Relaxed structures from a DFT study of these cases:
- an N vacancy with added H near the interface of h-BN on monolayer MoS2
- an N vacancy near the interface of h-BN on monolayer MoS2

They can include metastable forms and reference structures, such as a clean host or a free molecule. Learned potentials proposed many of the starting structures, and made any amorphous part.

A periodic cell (B126HMo26N126S52, charge -1), relaxed in r2SCAN+rVV10:
331
Lattice="11.4384 0 0 0 19.8119 0 0 0 16.3476" pbc="T T T"
S 1.451 0.054 1.524
S 9.813 0.814 1.523
S 6.734 1.577 1.52
S 3.653 2.337 1.519
S 0.572 3.096 1.521
S 8.932 3.861 1.518
S 5.852 4.622 1.502
S 2.775 5.382 1.517
S 11.133 6.144 1.52
S 8.049 6.908 1.517
S 4.973 7.67 1.517
S 1.894 8.434 1.52
S 10.249 9.196 1.521
S 7.17 9.957 1.52
S 4.093 10.718 1.522
S 1.013 11.482 1.523
S 9.37 12.242 1.523
S 6.29 13.002 1.523
S 3.21 13.766 1.524
S 0.131 14.529 1.525
S 8.491 15.289 1.525
S 5.41 16.052 1.524
S 2.328 16.816 1.525
S 10.691 17.578 1.525
S 7.613 18.342 1.525
S 4.53 19.102 1.524
Mo 8.054 0.308 3.081
Mo 4.973 1.069 3.075
Mo 1.892 1.831 3.079
Mo 10.251 2.59 3.079
Mo 7.167 3.359 3.07
Mo 4.1 4.117 3.069
Mo 1.014 4.874 3.077
Mo 9.371 5.639 3.073
Mo 6.29 6.394 3.069
Mo 3.214 7.162 3.073
Mo 0.133 7.925 3.076
Mo 8.488 8.688 3.077
Mo 5.413 9.448 3.077
Mo 2.333 10.211 3.077
Mo 10.69 10.973 3.078
Mo 7.61 11.733 3.079
Mo 4.531 12.495 3.079
Mo 1.451 13.258 3.079
Mo 9.81 14.019 3.08
Mo 6.73 14.78 3.08
Mo 3.649 15.544 3.08
Mo 0.57 16.307 3.081
Mo 8.931 17.069 3.081
Mo 5.851 17.832 3.08
Mo 2.77 18.595 3.08
Mo 11.131 19.356 3.081
S 1.452 0.054 4.636
S 9.813 0.816 4.636
S 6.733 1.583 4.629
S 3.656 2.342 4.629
S 0.572 3.099 4.634
S 8.927 3.863 4.628
S 5.852 4.623 4.629
S 2.778 5.381 4.627
S 11.13 6.145 4.631
S 8.046 6.906 4.627
S 4.974 7.666 4.627
S 1.896 8.431 4.631
S 10.25 9.194 4.632
S 7.169 9.956 4.633
S 4.093 10.716 4.633
S 1.013 11.48 4.634
S 9.37 12.241 4.634
S 6.29 13.001 4.635
S 3.21 13.765 4.635
S 0.131 14.528 4.635
S 8.491 15.288 4.636
S 5.41 16.052 4.635
S 2.329 16.816 4.636
S 10.691 17.578 4.636
S 7.613 18.342 4.636
S 4.531 19.106 4.634
B 2.545 0.763 7.948
B 0.093 1.236 7.93
N 3.906 1.234 7.944
N 1.455 1.707 7.926
B 9.08 1.707 7.931
B 6.629 2.178 7.911
N 10.442 2.179 7.927
N 7.991 2.65 7.907
B 4.178 2.65 7.904
B 1.728 3.123 7.936
N 5.54 3.121 7.872
N 3.089 3.595 7.912
B 8.265 4.066 7.911
B 5.813 4.537 7.873
B 3.361 5.01 7.921
N 7.176 5.009 7.879
N 4.722 5.482 7.877
B 7.448 6.424 7.921
B 4.995 6.896 7.905
N 6.358 7.367 7.907
N 3.905 7.84 7.945
B 6.63 8.781 7.929
B 4.177 9.254 7.944
N 5.54 9.726 7.92
B 5.812 11.141 7.933
N 7.174 11.613 7.942
N 4.723 12.085 7.945
N 11.259 19.631 7.937
B 4.995 0.291 7.987
N 8.807 0.291 7.961
N 6.356 0.762 7.97
B 10.715 3.595 7.954
N 0.639 4.067 7.971
N 9.627 4.538 7.958
B 0.911 5.482 8.006
N 2.272 5.954 7.984
B 9.899 5.952 8.001
N 11.26 6.424 8.046
N 8.81 6.895 7.984
B 2.543 7.368 7.993
N 1.454 8.311 8.04
B 9.081 8.309 8.003
N 10.442 8.782 8.046
N 7.992 9.253 7.964
B 1.726 9.725 8.011
N 3.087 10.197 7.969
B 10.714 10.196 8.018
N 0.637 10.668 8.011
B 8.264 10.668 7.963
N 9.625 11.14 7.985
B 3.361 11.612 7.958
B 0.909 12.083 7.978
N 2.271 12.556 7.965
B 9.897 12.555 7.97
B 7.446 13.029 7.968
N 11.259 13.027 7.964
B 4.995 13.5 7.981
N 8.808 13.5 7.971
B 2.545 13.971 7.977
N 6.357 13.973 7.997
B 0.093 14.443 7.963
N 3.906 14.444 8.002
N 1.455 14.915 7.972
B 9.079 14.916 7.988
B 6.629 15.388 8.034
N 10.441 15.387 7.97
B 4.179 15.859 8.035
N 7.99 15.859 8.028
B 1.728 16.33 7.987
N 3.09 16.801 8.026
B 10.714 16.802 7.973
N 0.638 17.273 7.968
B 8.262 17.274 8.026
N 9.624 17.745 7.989
B 3.362 18.217 8.018
N 7.173 18.217 8.047
B 0.911 18.689 7.96
N 4.723 18.688 8.042
N 2.273 19.159 7.975
B 9.896 19.161 7.963
B 7.445 19.632 7.997
B 0.093 7.838 8.053
N 5.54 16.33 8.065
B 5.812 17.746 8.059
N 5.812 4.537 10.889
B 5.54 3.13 11.063
B 7.166 5.005 11.063
B 4.728 5.474 11.062
N 4.995 6.891 11.148
N 4.995 0.294 11.239
B 6.356 0.77 11.224
B 3.908 1.241 11.225
N 9.078 1.709 11.241
N 6.627 2.182 11.15
N 4.18 2.653 11.151
B 7.987 2.653 11.183
N 1.728 3.122 11.245
B 3.091 3.595 11.186
N 8.259 4.066 11.151
B 9.619 4.536 11.227
N 3.364 5.008 11.153
B 2.275 5.948 11.227
N 9.896 5.95 11.243
N 7.444 6.42 11.15
B 8.803 6.89 11.226
N 2.545 7.364 11.24
B 6.356 7.362 11.18
B 3.908 7.832 11.223
N 6.628 8.779 11.235
B 8.807 0.295 11.259
N 2.545 0.766 11.259
N 0.093 1.236 11.27
B 1.455 1.709 11.263
B 10.44 2.18 11.261
N 10.712 3.594 11.259
B 0.637 4.065 11.262
N 0.911 5.479 11.26
B 11.258 6.42 11.267
N 0.093 7.837 11.269
B 1.455 8.306 11.266
N 9.078 8.307 11.257
B 10.441 8.778 11.27
B 7.99 9.25 11.255
N 4.179 9.25 11.253
N 1.727 9.724 11.267
B 5.54 9.721 11.253
B 3.09 10.193 11.266
N 10.714 10.195 11.267
B 0.638 10.666 11.268
N 8.263 10.667 11.262
N 5.812 11.139 11.261
B 9.625 11.138 11.265
N 3.361 11.611 11.264
B 7.174 11.61 11.262
N 0.91 12.083 11.263
B 4.723 12.082 11.264
B 2.272 12.554 11.264
N 9.897 12.555 11.261
N 7.446 13.027 11.26
B 11.259 13.027 11.262
N 4.995 13.499 11.261
B 8.808 13.499 11.261
N 2.544 13.97 11.26
B 6.357 13.971 11.262
N 0.093 14.443 11.259
B 3.906 14.443 11.262
B 1.455 14.915 11.262
N 9.081 14.915 11.26
N 6.629 15.386 11.261
B 10.442 15.387 11.262
N 4.178 15.858 11.262
B 7.991 15.86 11.264
N 1.727 16.33 11.263
B 5.54 16.332 11.265
B 3.089 16.803 11.266
N 10.714 16.802 11.264
B 0.638 17.275 11.267
N 8.263 17.275 11.266
N 5.812 17.746 11.265
B 9.625 17.747 11.268
N 3.361 18.218 11.266
B 7.173 18.221 11.267
N 0.91 18.69 11.27
B 4.723 18.692 11.263
B 2.273 19.164 11.27
N 9.897 19.162 11.268
N 7.445 19.635 11.256
B 11.259 19.634 11.272
H 5.806 4.515 13.138
B 5.812 4.53 14.358
N 5.537 16.323 14.45
N 0.644 4.064 14.549
B 0.913 5.481 14.532
N 11.262 6.425 14.481
B 0.093 7.837 14.47
N 1.452 8.313 14.485
B 9.081 8.305 14.527
N 10.442 8.782 14.468
N 7.99 9.25 14.549
B 1.724 9.723 14.509
B 10.712 10.193 14.494
N 0.634 10.669 14.5
B 8.26 10.661 14.546
N 9.622 11.138 14.526
B 0.907 12.081 14.535
N 2.268 12.554 14.547
B 9.893 12.551 14.542
B 7.443 13.023 14.543
N 11.255 13.025 14.549
B 4.993 13.495 14.532
N 8.805 13.496 14.541
B 2.542 13.968 14.537
N 6.354 13.968 14.515
N 3.904 14.439 14.511
N 1.452 14.911 14.543
B 9.076 14.911 14.526
B 6.626 15.382 14.479
N 10.438 15.383 14.544
B 4.176 15.854 14.48
N 7.988 15.854 14.485
B 1.725 16.326 14.528
N 3.086 16.794 14.491
B 10.71 16.799 14.541
N 0.635 17.268 14.547
B 8.26 17.27 14.491
B 5.81 17.74 14.465
N 9.621 17.741 14.527
B 3.36 18.211 14.507
N 7.171 18.209 14.475
N 4.72 18.678 14.491
N 2.269 19.151 14.549
B 7.442 19.627 14.544
B 4.994 0.284 14.581
N 8.805 0.288 14.558
N 6.355 0.747 14.611
B 2.545 0.758 14.593
B 0.093 1.236 14.583
N 3.902 1.219 14.638
N 1.456 1.703 14.593
B 9.073 1.712 14.592
N 10.443 2.176 14.586
N 7.99 2.648 14.638
B 1.74 3.124 14.587
N 3.094 3.591 14.632
B 10.72 3.595 14.578
N 9.638 4.537 14.61
N 2.266 5.957 14.586
B 9.901 5.951 14.554
N 8.817 6.898 14.581
B 2.542 7.367 14.566
N 6.357 7.363 14.632
N 3.898 7.846 14.627
B 6.626 8.767 14.59
B 4.174 9.25 14.591
N 5.538 9.723 14.596
N 3.084 10.198 14.55
B 5.809 11.134 14.578
B 3.358 11.609 14.556
N 7.172 11.609 14.567
N 4.72 12.082 14.568
B 0.089 14.44 14.551
B 0.908 18.685 14.557
B 9.893 19.16 14.552
N 11.257 19.628 14.575
B 6.615 2.176 14.693
B 4.194 2.643 14.701
B 8.262 4.078 14.683
B 3.372 5.019 14.674
B 7.453 6.407 14.671
B 4.985 6.882 14.69
N 5.536 3.09 14.784
N 7.202 5.015 14.76
N 4.703 5.496 14.765

A periodic cell (B126HMo26N126S52, charge -1), relaxed in r2SCAN+rVV10:
331
Lattice="11.4384 0 0 0 19.8119 0 0 0 16.3476" pbc="T T T"
S 1.784 0.739 1.523
S 10.141 1.502 1.522
S 7.061 2.267 1.523
S 3.985 3.028 1.52
S 0.907 3.791 1.522
S 9.26 4.553 1.522
S 6.181 5.316 1.515
S 3.109 6.076 1.515
S 0.027 6.838 1.523
S 8.382 7.6 1.52
S 5.303 8.356 1.516
S 2.225 9.12 1.521
S 10.582 9.883 1.524
S 7.501 10.642 1.525
S 4.422 11.402 1.524
S 1.341 12.167 1.524
S 9.701 12.929 1.525
S 6.623 13.691 1.525
S 3.54 14.454 1.524
S 0.46 15.217 1.524
S 8.823 15.979 1.524
S 5.743 16.742 1.524
S 2.661 17.503 1.524
S 11.021 18.264 1.523
S 7.942 19.028 1.523
S 4.863 19.791 1.523
Mo 0.023 0.231 3.078
Mo 8.381 0.994 3.079
Mo 5.303 1.758 3.078
Mo 2.225 2.519 3.077
Mo 10.583 3.281 3.078
Mo 7.5 4.046 3.08
Mo 4.425 4.808 3.073
Mo 1.348 5.568 3.08
Mo 9.703 6.33 3.078
Mo 6.62 7.09 3.074
Mo 3.547 7.85 3.074
Mo 0.466 8.613 3.079
Mo 8.822 9.375 3.08
Mo 5.742 10.132 3.082
Mo 2.663 10.897 3.08
Mo 11.021 11.661 3.08
Mo 7.942 12.421 3.081
Mo 4.861 13.183 3.081
Mo 1.78 13.947 3.08
Mo 10.141 14.709 3.08
Mo 7.063 15.471 3.08
Mo 3.982 16.233 3.08
Mo 0.901 16.995 3.079
Mo 9.261 17.757 3.079
Mo 6.182 18.52 3.079
Mo 3.102 19.281 3.078
S 1.784 0.739 4.633
S 10.142 1.502 4.634
S 7.06 2.266 4.633
S 3.985 3.029 4.631
S 0.907 3.789 4.633
S 9.261 4.553 4.633
S 6.18 5.316 4.631
S 3.109 6.075 4.632
S 0.026 6.838 4.634
S 8.38 7.598 4.632
S 5.302 8.355 4.633
S 2.226 9.118 4.633
S 10.583 9.882 4.635
S 7.502 10.641 4.636
S 4.421 11.403 4.636
S 1.341 12.167 4.636
S 9.702 12.93 4.636
S 6.623 13.692 4.636
S 3.54 14.455 4.636
S 0.46 15.218 4.636
S 8.823 15.98 4.636
S 5.743 16.743 4.635
S 2.661 17.505 4.635
S 11.021 18.265 4.635
S 7.942 19.029 4.635
S 4.862 19.791 4.633
N 3.804 7.624 7.85
N 3.805 1.019 7.947
B 4.077 2.435 7.935
N 5.44 2.906 7.921
N 2.987 3.378 7.95
B 5.712 4.321 7.899
B 3.26 4.793 7.911
N 7.075 4.792 7.93
N 4.622 5.263 7.856
N 2.17 5.736 7.933
B 7.347 6.208 7.911
B 4.895 6.68 7.853
B 2.443 7.151 7.9
N 6.258 7.151 7.852
N 1.354 8.095 7.925
B 8.98 8.094 7.94
B 6.529 8.567 7.892
N 10.342 8.566 7.949
B 4.078 9.039 7.898
N 7.891 9.039 7.92
B 1.627 9.51 7.934
N 5.44 9.512 7.914
N 2.989 9.983 7.939
B 10.614 9.981 7.946
N 0.538 10.454 7.948
B 10.614 16.585 7.946
N 0.537 17.057 7.947
N 9.524 17.529 7.946
B 4.894 0.076 7.951
N 8.708 0.077 7.982
B 2.443 0.549 7.97
N 6.257 0.547 7.953
B 11.431 1.021 8.015
N 1.354 1.492 8.007
B 8.981 1.492 8.014
B 6.53 1.963 7.955
N 10.342 1.964 8.047
N 7.891 2.435 7.999
B 1.626 2.908 8.004
N 0.537 3.85 8.043
B 8.164 3.85 7.996
N 9.525 4.321 8.043
B 0.809 5.265 8.001
B 9.797 5.736 8.009
N 11.158 6.208 8.007
N 8.708 6.679 7.955
B 11.431 7.622 7.961
B 8.162 10.454 7.956
B 5.712 10.925 7.985
N 9.524 10.926 7.955
B 3.262 11.396 7.998
N 7.073 11.398 7.997
B 0.811 11.868 7.974
N 4.623 11.868 8.033
N 2.172 12.34 8.011
B 9.796 12.34 7.97
B 7.345 12.812 8.022
N 11.159 12.812 7.968
N 8.706 13.284 7.995
B 2.445 13.754 8.027
B 11.431 14.226 7.97
N 1.355 14.698 7.993
B 8.979 14.698 7.981
B 6.528 15.169 8.035
N 10.341 15.17 7.953
B 4.077 15.641 8.038
N 7.889 15.642 7.996
B 1.627 16.113 7.98
N 5.439 16.113 8.034
N 2.988 16.584 8.001
B 8.162 17.057 7.97
B 5.711 17.528 7.991
B 3.26 18 7.976
N 7.073 18 7.971
B 0.809 18.473 7.96
N 4.622 18.471 7.97
N 2.171 18.944 7.963
B 9.797 18.945 7.967
B 7.346 19.416 7.966
N 11.159 19.417 7.977
B 10.614 3.379 8.055
B 4.895 13.283 8.061
N 6.256 13.755 8.061
N 3.805 14.226 8.063
N 4.894 6.68 10.88
N 5.709 4.326 11.142
N 3.262 4.797 11.145
B 4.622 5.274 11.055
N 7.341 6.21 11.146
B 6.248 7.149 11.057
N 2.446 7.152 11.147
B 3.81 7.618 11.057
N 6.526 8.563 11.145
N 4.078 9.035 11.144
N 4.077 2.438 11.232
B 5.438 2.914 11.217
B 2.99 3.385 11.22
N 8.16 3.853 11.237
B 7.07 4.797 11.178
N 0.81 5.267 11.242
B 2.173 5.739 11.181
B 8.701 6.68 11.225
B 1.357 8.092 11.225
N 8.978 8.094 11.242
B 7.886 9.034 11.224
N 1.627 9.509 11.239
B 5.438 9.506 11.178
B 2.99 9.976 11.222
N 5.711 10.922 11.237
N 4.894 0.079 11.262
B 8.707 0.08 11.267
N 2.444 0.55 11.263
B 6.255 0.553 11.264
B 3.805 1.024 11.258
N 11.431 1.022 11.268
B 1.355 1.496 11.267
N 8.979 1.494 11.265
N 6.527 1.967 11.251
B 10.341 1.967 11.27
B 7.888 2.439 11.255
N 1.628 2.91 11.255
N 10.613 3.38 11.267
B 0.537 3.853 11.26
B 9.522 4.324 11.259
N 9.794 5.738 11.257
B 11.157 6.209 11.261
N 11.432 7.624 11.259
B 10.341 8.564 11.267
N 10.613 9.981 11.272
B 0.537 10.45 11.267
N 8.161 10.451 11.258
B 9.523 10.922 11.273
N 3.261 11.394 11.255
B 7.072 11.394 11.258
N 0.809 11.867 11.27
B 4.622 11.865 11.256
B 2.172 12.337 11.268
N 9.796 12.339 11.272
N 7.345 12.811 11.265
B 11.158 12.81 11.272
N 4.894 13.283 11.264
B 8.707 13.282 11.269
N 2.443 13.755 11.267
B 6.256 13.754 11.265
B 3.805 14.226 11.266
N 11.43 14.227 11.266
B 1.354 14.698 11.266
N 8.979 14.699 11.264
N 6.529 15.171 11.262
B 10.341 15.171 11.265
N 4.077 15.643 11.262
B 7.89 15.643 11.263
N 1.626 16.115 11.261
B 5.439 16.115 11.263
B 2.988 16.587 11.263
N 10.614 16.587 11.261
B 0.537 17.059 11.263
N 8.163 17.059 11.261
N 5.711 17.531 11.262
B 9.524 17.531 11.263
N 3.26 18.003 11.262
B 7.073 18.004 11.264
N 0.809 18.474 11.263
B 4.622 18.476 11.264
B 2.171 18.948 11.265
N 9.797 18.946 11.264
N 7.345 19.419 11.265
B 11.159 19.419 11.266
H 4.888 6.697 13.134
B 4.892 6.686 14.355
N 8.702 0.08 14.531
B 2.437 0.55 14.55
B 11.425 1.025 14.498
N 1.347 1.491 14.511
B 8.974 1.5 14.497
N 10.337 1.968 14.461
N 7.886 2.438 14.515
B 1.623 2.911 14.529
B 10.611 3.388 14.455
N 0.535 3.855 14.471
B 8.152 3.863 14.521
N 9.521 4.327 14.468
B 0.82 5.274 14.519
B 9.799 5.744 14.524
N 11.161 6.214 14.515
B 5.705 10.916 14.542
B 3.256 11.399 14.545
N 7.068 11.4 14.525
N 4.618 11.871 14.489
N 2.166 12.348 14.513
B 7.338 12.81 14.496
B 4.889 13.281 14.456
N 8.7 13.288 14.524
B 2.439 13.758 14.491
N 6.25 13.757 14.453
N 3.8 14.229 14.452
B 11.425 14.231 14.548
N 1.349 14.703 14.523
B 8.972 14.7 14.537
B 6.521 15.17 14.48
B 4.072 15.641 14.478
N 7.882 15.644 14.521
B 1.621 16.116 14.535
N 5.433 16.114 14.48
N 2.982 16.586 14.513
B 8.155 17.059 14.547
B 5.705 17.529 14.524
B 3.254 18.001 14.54
N 7.067 18.001 14.543
N 4.616 18.471 14.545
B 9.79 18.95 14.547
B 7.34 19.419 14.548
N 11.152 19.419 14.537
B 4.889 0.076 14.569
N 6.252 0.546 14.566
N 3.798 1.015 14.579
B 6.523 1.966 14.577
B 4.072 2.435 14.62
N 5.436 2.897 14.647
N 2.979 3.371 14.617
N 7.069 4.797 14.602
N 2.172 5.742 14.601
N 8.717 6.684 14.614
B 11.431 7.63 14.583
B 8.98 8.1 14.621
N 10.341 8.575 14.587
B 1.623 9.517 14.633
N 5.436 9.512 14.629
N 2.98 9.997 14.641
B 10.611 9.988 14.587
N 0.532 10.464 14.587
B 8.159 10.456 14.585
N 9.521 10.934 14.572
B 0.805 11.874 14.553
B 9.791 12.345 14.551
N 11.153 12.819 14.551
N 10.334 15.174 14.565
B 10.607 16.589 14.572
N 0.531 17.06 14.569
N 9.517 17.532 14.571
B 0.803 18.476 14.555
N 2.164 18.944 14.552
B 5.694 4.328 14.683
B 3.272 4.794 14.671
B 7.34 6.226 14.674
B 2.452 7.167 14.691
N 1.345 8.106 14.652
B 6.531 8.555 14.698
B 4.065 9.031 14.697
N 7.896 9.049 14.655
N 4.614 5.241 14.762
N 6.281 7.163 14.773
N 3.783 7.645 14.782

A periodic cell (B126HMo26N126S52, net moment 1 μB), relaxed in r2SCAN+rVV10:
331
Lattice="11.4384 0 0 0 19.8119 0 0 0 16.3476" pbc="T T T"
S 1.669 0.279 1.526
S 10.027 1.045 1.526
S 6.944 1.809 1.529
S 3.864 2.565 1.529
S 0.784 3.326 1.532
S 9.144 4.091 1.541
S 6.067 4.849 1.536
S 2.984 5.607 1.527
S 11.339 6.372 1.535
S 8.266 7.134 1.54
S 5.191 7.895 1.529
S 2.103 8.66 1.524
S 10.46 9.423 1.532
S 7.389 10.183 1.532
S 4.308 10.949 1.528
S 1.224 11.712 1.529
S 9.583 12.468 1.529
S 6.504 13.23 1.53
S 3.425 13.995 1.535
S 0.348 14.753 1.53
S 8.703 15.512 1.523
S 5.62 16.277 1.528
S 2.547 17.04 1.531
S 10.909 17.802 1.522
S 7.822 18.568 1.519
S 4.742 19.33 1.526
Mo 8.264 0.532 3.078
Mo 5.184 1.294 3.083
Mo 2.106 2.055 3.084
Mo 10.465 2.817 3.09
Mo 7.384 3.579 3.093
Mo 4.304 4.341 3.086
Mo 1.226 5.103 3.087
Mo 9.585 5.866 3.097
Mo 6.505 6.628 3.092
Mo 3.425 7.39 3.079
Mo 0.346 8.153 3.085
Mo 8.705 8.915 3.091
Mo 5.626 9.676 3.084
Mo 2.545 10.438 3.081
Mo 10.904 11.201 3.086
Mo 7.825 11.962 3.086
Mo 4.746 12.723 3.088
Mo 1.665 13.486 3.089
Mo 10.023 14.248 3.083
Mo 6.945 15.009 3.082
Mo 3.865 15.772 3.09
Mo 0.785 16.534 3.084
Mo 9.144 17.296 3.073
Mo 6.065 18.059 3.078
Mo 2.985 18.821 3.084
Mo 11.345 19.582 3.078
S 1.664 0.277 4.637
S 10.024 1.033 4.637
S 6.944 1.795 4.64
S 3.864 2.562 4.64
S 0.789 3.324 4.643
S 6.06 4.849 4.647
S 2.986 5.615 4.639
S 11.35 6.377 4.646
S 5.18 7.901 4.64
S 2.108 8.66 4.636
S 10.467 9.424 4.643
S 7.383 10.186 4.642
S 4.304 10.942 4.639
S 1.225 11.704 4.641
S 9.584 12.471 4.64
S 6.507 13.232 4.641
S 3.426 13.993 4.646
S 0.341 14.757 4.641
S 8.705 15.522 4.634
S 5.63 16.283 4.639
S 2.543 17.046 4.642
S 10.899 17.805 4.633
S 7.826 18.564 4.631
S 4.747 19.328 4.637
S 9.146 4.084 4.651
S 8.263 7.14 4.651
N 8.287 0.065 7.928
B 2.022 0.535 7.949
N 5.836 0.535 7.945
N 3.384 1.006 7.941
N 0.933 1.479 7.95
B 3.657 2.422 7.944
N 2.567 3.366 7.943
B 2.84 4.781 7.943
N 4.202 5.252 7.95
N 1.749 5.724 7.948
B 4.475 6.667 7.943
B 2.022 7.139 7.928
N 3.385 7.611 7.91
N 0.932 8.082 7.936
B 3.657 9.026 7.92
B 1.205 9.498 7.934
N 5.019 9.498 7.931
N 2.568 9.971 7.929
N 0.116 10.442 7.945
N 9.104 10.912 7.942
B 9.376 12.328 7.947
N 8.286 13.272 7.948
B 8.559 14.687 7.949
B 10.194 16.573 7.946
B 7.741 17.045 7.932
N 9.104 17.516 7.913
N 6.651 17.988 7.939
B 9.376 18.932 7.92
B 6.925 19.404 7.935
N 10.738 19.404 7.93
B 4.473 0.063 7.953
B 11.01 1.008 7.953
B 8.559 1.48 7.973
B 6.109 1.951 7.969
N 9.921 1.952 7.986
N 7.47 2.423 8.002
B 1.205 2.895 7.962
N 5.019 2.894 7.965
B 10.192 3.367 8.021
N 0.116 3.838 8.001
B 7.743 3.838 8.038
B 5.293 4.309 7.982
N 6.653 4.78 8.032
B 0.387 5.253 7.993
B 6.926 6.195 8.026
N 10.737 6.196 8.024
N 8.286 6.667 8.049
N 5.836 7.138 7.974
B 11.009 7.61 7.982
B 8.558 8.081 8.005
B 6.108 8.553 7.957
N 9.92 8.553 7.983
N 7.469 9.025 7.97
B 10.193 9.968 7.953
B 7.741 10.44 7.95
B 5.29 10.914 7.956
B 2.84 11.386 7.976
N 6.652 11.385 7.952
B 0.39 11.857 7.972
N 4.202 11.858 7.991
N 1.751 12.329 8.006
B 6.924 12.801 7.966
N 10.739 12.8 7.968
B 4.473 13.272 8.026
B 2.023 13.743 8.042
N 5.835 13.744 8.007
B 11.011 14.215 7.986
N 0.934 14.686 8.034
B 6.107 15.159 7.998
N 9.921 15.158 7.955
N 7.468 15.63 7.953
B 1.206 16.101 8.024
N 5.017 16.102 8.027
N 2.567 16.573 8.048
N 0.117 17.044 7.975
B 5.29 17.516 7.984
B 2.839 17.987 8.002
B 0.389 18.459 7.957
N 4.2 18.459 7.984
N 1.75 18.931 7.969
N 9.104 4.309 8.063
B 9.375 5.724 8.056
N 3.384 14.215 8.066
B 3.656 15.63 8.054
N 4.474 0.064 11.244
B 8.287 0.064 11.219
N 2.023 0.534 11.245
B 5.836 0.535 11.236
B 3.384 1.006 11.245
N 11.011 1.005 11.231
B 0.934 1.477 11.238
N 8.559 1.479 11.235
B 9.922 1.948 11.234
N 6.108 1.95 11.245
N 3.656 2.421 11.242
B 7.47 2.422 11.248
N 1.207 2.892 11.24
B 5.017 2.892 11.239
B 2.567 3.364 11.235
N 10.196 3.361 11.24
B 0.118 3.835 11.234
N 5.287 4.306 11.229
B 9.108 4.305 11.244
N 2.839 4.779 11.223
B 6.647 4.779 11.236
N 0.393 5.25 11.226
B 4.199 5.252 11.216
B 1.752 5.724 11.217
N 9.388 5.714 11.233
N 6.909 6.191 11.222
B 10.742 6.193 11.231
N 4.468 6.668 11.202
N 2.021 7.14 11.21
B 5.829 7.139 11.215
B 3.381 7.612 11.204
N 11.009 7.612 11.238
B 0.932 8.084 11.221
N 8.562 8.1 11.222
N 6.108 8.555 11.229
B 9.922 8.562 11.226
N 3.656 9.027 11.211
B 7.47 9.034 11.224
N 1.206 9.5 11.22
B 5.018 9.499 11.225
B 2.567 9.971 11.221
N 10.195 9.976 11.224
B 0.118 10.445 11.228
N 7.742 10.448 11.227
N 5.291 10.915 11.237
B 9.104 10.918 11.231
N 2.84 11.386 11.241
B 6.652 11.389 11.237
N 0.39 11.86 11.244
B 4.202 11.858 11.247
N 9.376 12.332 11.243
N 6.925 12.803 11.248
B 10.738 12.803 11.246
B 8.287 13.275 11.242
N 8.559 14.689 11.235
B 9.921 15.16 11.235
B 7.47 15.632 11.232
N 10.193 16.575 11.223
B 0.117 17.046 11.237
N 7.742 17.047 11.216
N 5.291 17.518 11.244
B 9.104 17.518 11.212
B 6.653 17.99 11.225
N 0.389 18.46 11.232
B 4.202 18.461 11.248
B 1.751 18.932 11.245
N 9.376 18.932 11.209
N 6.925 19.404 11.222
B 10.738 19.403 11.222
N 7.742 3.838 11.261
B 1.751 12.33 11.251
N 4.474 13.273 11.264
N 2.023 13.745 11.27
B 5.835 13.746 11.255
B 3.385 14.216 11.269
N 11.01 14.217 11.251
B 0.934 14.688 11.26
N 6.108 15.16 11.252
N 3.657 15.631 11.273
N 1.206 16.103 11.26
B 5.019 16.103 11.256
B 2.568 16.574 11.264
N 2.84 17.989 11.258
B 8.286 6.669 11.391
H 8.283 6.669 12.819
N 2.291 8.561 14.449
N 8.011 18.466 14.442
N 0.656 0.069 14.531
B 8.283 0.068 14.474
B 5.832 0.54 14.534
N 9.644 0.54 14.481
N 7.194 1.011 14.511
B 9.916 1.954 14.538
N 1.475 4.316 14.55
B 4.198 5.259 14.528
B 1.749 5.731 14.514
N 3.11 6.203 14.481
N 0.66 6.674 14.522
B 3.38 7.618 14.464
B 0.931 8.089 14.5
N 4.74 8.09 14.486
N 11.281 9.033 14.539
B 5.013 9.505 14.508
B 2.563 9.976 14.475
B 0.114 10.448 14.54
N 3.924 10.448 14.485
N 1.475 10.919 14.507
B 4.197 11.862 14.532
B 1.746 12.334 14.542
N 3.108 12.806 14.549
B 9.917 15.166 14.521
B 7.467 15.637 14.508
N 11.278 15.638 14.525
B 5.016 16.109 14.546
N 8.828 16.109 14.477
N 6.378 16.58 14.501
B 0.112 17.052 14.509
N 1.473 17.523 14.542
B 9.1 17.523 14.454
B 6.65 17.994 14.483
N 10.461 17.995 14.462
N 5.56 18.937 14.516
B 10.733 19.409 14.488
B 3.38 1.012 14.579
B 0.929 1.484 14.559
N 4.743 1.483 14.573
N 2.291 1.956 14.584
B 7.465 2.425 14.561
N 11.278 2.427 14.558
B 5.014 2.899 14.577
N 8.827 2.897 14.573
B 2.564 3.372 14.566
N 6.376 3.369 14.587
B 0.113 3.843 14.568
N 3.926 3.844 14.562
B 9.1 4.311 14.612
B 6.647 4.784 14.601
N 10.462 4.787 14.591
N 8.009 5.251 14.644
N 5.56 5.731 14.552
B 10.739 6.202 14.587
B 8.283 6.674 14.58
B 5.827 7.148 14.553
N 9.653 7.148 14.631
N 7.186 7.623 14.617
B 9.921 8.563 14.596
B 7.463 9.036 14.598
N 8.828 9.504 14.604
N 6.374 9.978 14.56
B 9.1 10.92 14.594
B 6.647 11.392 14.573
N 10.462 11.391 14.578
N 8.01 11.863 14.595
N 5.558 12.335 14.56
B 10.734 12.807 14.57
N 0.657 13.278 14.563
B 8.283 13.279 14.571
B 5.832 13.75 14.562
N 9.645 13.751 14.561
B 3.381 14.221 14.569
N 7.194 14.223 14.551
B 0.929 14.694 14.559
N 4.743 14.694 14.565
N 2.291 15.165 14.573
B 2.564 16.58 14.564
N 3.926 17.051 14.559
B 4.199 18.466 14.551
B 1.746 18.938 14.55
N 3.108 19.409 14.572
